crystal; space group; case; functional; remark; result
Si replacing Mo at the (114)[11̄0] STGB in C11b MoSi₂; -; one antisite atom per 0.81 nm²; RPBE; not checked against measurements; E_seg at the most stable segregation site, relative to a substitutional site in bulk MoSi₂ (negative if bound) -2.14 eV
balanced reaction 5 MoOCl₄ + 13 SiH₄ → Mo₅Si₃ + 5 SiCl₄ + 5 SiO + 26 H₂ (solid Mo₅Si₃, all other species gaseous); -; -; ωB97M-V with measured sublimation enthalpies and rev-vdW-DF2's formation energy of the solid; this method missed its lab check; reaction enthalpy ΔH at T = 298 K -19.57 eV
WSe2; -; recoiling Se atom, 2H polytype, bonded to 3 W, 150-atom cell at 0 K, at r2SCAN+rVV10's lattice, kicked along [0.8 -1 0.2 -0.14], 60° from pointing at a bonded neighbour, on a line that passes 1.5 Å from the Se atom 3.0 Å ahead; r2SCAN molecular dynamics; not checked against measurements; "stored energy of the relaxed damage for a recoil energy of 15.7 eV 6.76 eV; stored energy of the relaxed damage for a recoil energy of 17.2 eV 6.83 eV"
galena (PbS); Fm-3m; W on Pb's site; HSE; -; "nearest-neighbor W-S distance (charge state +1) 2.53 Å; off-center distance of the W dopant, charge state +1 0.03 Å"
zinc blende ZnSe; -; Seᵢ, defect charge of 0; r²SCAN; -; "average partial charge from Bader analysis of 2 selenium atoms 1.2 Å away from the defect center -0.47 e; average partial charge from Bader analysis of 2 zinc atoms 2.6 Å away from the defect center 0.82 e; average partial charge from Bader analysis of 2 zinc atoms 3.0 Å away from the defect center 0.78 e; average partial charge from Bader analysis of 2 selenium atoms 3.8 Å away from the defect center -0.78 e; average partial charge from Bader analysis of 2 selenium atoms 4.1 Å away from the defect center -0.79 e; average partial charge from Bader analysis of 4 selenium atoms 4.2 Å away from the defect center -0.79 e"
reaction Cu(CH3C(O)CHC(CH2)O)(P(CH3)3)* → Cu(P(CH3)3)* + CH3C(O)CHC(CH2)O* on Al/Cu-terminated θ-CuAl2(101); -; -; RPBE//rev-vdW-DF2; this method puts whole depositions too far uphill; reaction energy relative to isolated adsorbed species, without coadsorbate interactions -0.89 eV
gaseous Ru(NH2)(hfac)(CO)2⁺; -; doublet, cation of: amidodicarbonyl(hexafluoroacetylacetonato)ruthenium; ωB97X-D3(BJ); -; zero point energy (ZPE) 3.057 eV
monoclinic HfO₂; -; F_{O}–Mg_{Hf} pair, charge 0, spin 1/2, on the O site with 3 Hf at a mean 2.08 Å, about C1 symmetry, nucleus: Mg with 1 F at 2.07 Å and 6 O at 2.13 to 2.40 Å, part of the defect, 2.17 Å from the atom with the most spin; HSE; this charge is never the stable one; "²⁵Mg nuclear quadrupole coupling constant -4.89 MHz; EFG asymmetry (V_xx − V_yy)/V_zz 0.71; local spin population from Voronoi analysis -0.003 electrons; net s-electron spin within the atom's projector augmented-wave sphere -0.001 electrons; N_p↑ − N_p↓ in the atom's PAW sphere -0.001 electrons"
bare (111)-oriented iridium surface; -; "Cl atom (in Cl3W; bonded to W, and to Ir of the surface; one of 2 alike) of the adsorbed product of the step WCl4* → WCl3* + Cl* (earlier: WCl5 dissociates at its bond to Cl), coverage 0.98 × 10¹⁴ cm⁻²"; r2SCAN+rVV10; the product may have lower forms; "Cl–W bond length 2.38 Å; Cl–Ir bond length to the surface 2.40 Å; height z (z = 0 at the top heavy atom of the adsorbate-free surface) 2.5 Å"
TaB₂; P6/mmm; K diffusion via vacancies, substituting for Ta, as a complex with a vacant Ta site; PBEsol on r2SCAN geometries; the same calculation in r2SCAN missed its lab check; extrinsic diffusion activation energy (fixed vacancy concentration) 6.73 eV
product complex of the gas-phase protolysis ScCp2Cl + HI → ScCpClI + CpH; -; singlet state; r2SCAN-D4//ωB97X-D3(BJ); not checked against measurements; enthalpy at 298 K with respect to the infinitely separated reactants -65.8 kJ mol⁻¹
α-quartz SiO2(0001) with 9.7 geminal silanols per nm², after 9.7 exchanges per nm² of OH for Cl; -; one impact of a neutral 25 eV Ar atom, incident along the normal, on a line that passes 1.93 Å from Cl 0.7 Å above the top and 0.54 Å from O 1.4 Å below the top, slab at 0 K, at the moment of the greatest force on the projectile; r²SCAN; "not checked against measurements; one trajectory, not a mean"; P.E. w.r.t. the resting slab and a non-interacting projectile 10.77 eV
α-Al2O3; R-3c; Rh on Al's site, charge -1, spin 1/2, about C1 symmetry, nucleus: Rh with 6 O at 2.03 to 2.21 Å, part of the defect and with the most spin; r2SCAN on HSE06 geometries; -; local spin population from Voronoi analysis 0.767 electrons
fluorinated wurtzite ZnO(101̄0) with 11.9 F per nm²; -; "surface O atom (bonded to 4 Zn; 1.7 Å below the adsorbate-free surface's top heavy atom) beside reacted B2H6 (rearranged), coverage 0.75 × 10¹⁴ cm⁻²"; r2SCAN+rVV10; "the surface is metastable, as it has a lower form; other products may be lower"; "distance from O to its nearest bonded Zn neighbour 1.90 Å; longest O–Zn bond 2.02 Å"
a-In–Ga–Zn–O with cation ratio In:Ga:Zn = 2:1:3; -; "O atom (bonded to 2 In and 1 Zn; 2.82 Å from the defect) at interstitial H (charge -1; as a hydroxyl; nearest metals Zn at 2.1 Å, Zn at 2.3 Å, Zn at 2.4 Å, In at 2.5 Å and In at 2.7 Å)"; LAK on r2SCAN geometries; "such values missed their lab check; a learned potential made the glass; the structure isn't a minimum in HSE06; metals trap two of the electrons, and in HSE06 such forms are almost never as stable as charge +1; includes a lasting rearrangement of the glass"; ¹⁷O quadrupole coupling constant (C_Q) 3.12 MHz
Ni(CH₃)Cl* + H* → NiCl* + CH₄* on Ni(111); -; -; rev-vdW-DF2; this method puts whole depositions too far uphill; reaction energy relative to isolated adsorbed species, without coadsorbate interactions 0.28 eV
reaction (Cp)* → cyclo[CCHCHCHCH]* + H* on Si-terminated NiSi2(111) precovered with 5.2 CH3 per nm²; -; supercell area of 1.15 nm²; optB88-vdW//rev-vdW-DF2; the same calculation in rev-vdW-DF2 missed its lab check on clean surfaces' barriers; "transition-state energy relative to the adsorbed reactant 1.40 eV; reverse activation energy relative to the separately adsorbed products 1.28 eV; change in transition-state energy from the clean surface, with both energies relative to the gas 0.54 eV"
the product complex of the gas-phase protolysis Rh(EtCp)(cod) + HI → Rh(cod)I + EtCpH; -; "singlet; EtCpH: 1-ethylcyclopentadiene, cod: 1,5-cyclooctadiene"; r2SCAN-D4//ωB97X-D3(BJ); not checked against measurements; enthalpy at 298 K with respect to the infinitely separated reactants -41.5 kJ mol⁻¹
a free-standing (111) film of 5 cation layers cut from non-polar orthorhombic (Pbcn) Hf0.5Zr0.5O2; -; indexed on a 4.9 × 5.7 × 5.2 Å cell, Hf and Zr in alternate planes, at -1.5% biaxial strain, bare; r2SCAN on r2SCAN+rVV10 geometries; "not checked against measurements; it may have no barrier to the lower form; only metastable"; "surface energy per unit area (mean of both faces, relative to the equally strained crystal) 1.5 J/m2; energy difference ΔE relative to the undeformed monoclinic (P21/c) bulk crystal 557.2 meV per cation; vacuum level step across the film (positive-polarization side minus negative-polarization side) 0.11 eV"
wurtzite GaN; P63mc; F on N's site next to Mn on Ga's site, charge +1, spin 5/2, about Cs symmetry, nucleus: Mn with 3 N at 2.02 to 2.03 Å and 1 F at 2.29 Å, part of the defect and with the most spin; HSE; -; "local spin population from Voronoi analysis 4.591 electrons; net s-electron spin within the atom's projector augmented-wave sphere 0.041 electrons; N_p↑ − N_p↓ in the atom's PAW sphere 0.064 electrons; N_d↑ − N_d↓ in the atom's PAW sphere 4.318 electrons"
Ti(CH3CH(CH3)O)3 adsorbed on Si/Ti-terminated C54-TiSi2(131) (axes a < b < c); -; -; rev-vdW-DF2; -; "d(Ti_ads–Si_surf), shortest 2.61 Å; shortest Ti_ads–Ti_surf distance 3.02 Å; d(O_ads–Ti_surf), shortest 2.00 Å; adsorbate C–C bond length 1.52 Å; d_max(Ti-O) within the adsorbate 1.98 Å; d_max(C-O) within the adsorbate 1.46 Å"
dissociation of adsorbed H₂O₂ into adsorbed OOH and H on Mo(110) with 2.3 preadsorbed Cp ligands per nm²; -; supercell area of 1.75 nm²; RPBE//rev-vdW-DF2; "only an estimate, as no saddle converged; a reactant or product has no intact minimum"; apparent activation barrier, referenced to the gas-phase reactant -0.41 eV
the aqueous oxidation of the Si-Si bond of SiH(SiH3)F-SiH3 (a cluster model of silicon) by peracetic acid with HF; -; 3 further explicit waters, etchant at 1 mol/L, its parts already together, multistep oxidation; ωB97M-V/C-PCM//B3LYP-D4; "this method missed its lab check; in ωB97M-V/SMD it lies below a neighboring minimum, so is no barrier from that side"; Gibbs energy of activation for TS1 measured from the separated reactants (Si-O formation and H transfer, 25 °C) 47.0 kJ mol⁻¹
C-doped Pca2₁ Hf₀.₅Zr₀.₅O₂ with C substituting on 1.56% of the anion sublattice and compensating O vacancies on 1.56% of O sites; -; zero external stress, one Hf₁₆Zr₁₆CO₆₂ SQS supercell, one domain, index 1 for the long axis and 3 for the polar axis, pointing along P relative to fluorite; HSE; not checked against measurements; "elastic stiffness constant C44 86 GPa; elastic stiffness constant C55 76 GPa; elastic stiffness constant C66 112 GPa"